- alpha-cristobalite SiO₂ (101) surface bearing 4.9 F per square nanometre, ligand transfer F* + HBr → Br* + HF, which hands Br to a top Si atom (originally bonded to 3 O and 1 F), periodic surface cell, 1.63 nm² in area: transition-state theory on HSE06-D3(BJ)//r2SCAN+rVV10 (remark: r2SCAN+rVV10 missed its lab check on barriers) common logarithm of the reaction frequency per free site in s⁻¹ at 150 °C, gas supplied at 1 Torr -16.7, common logarithm of the reaction frequency per free site in s⁻¹ at 250 °C, gas supplied at 1 Torr -13.0, common logarithm of the reaction frequency per free site in s⁻¹ at 350 °C, gas supplied at 1 Torr -10.5, log10(k/s⁻¹) from the adsorbed state at 150 °C -10.3, log10(k/s⁻¹) from the adsorbed state at 250 °C -6.2, log10(k/s⁻¹) from the adsorbed state at 350 °C -3.4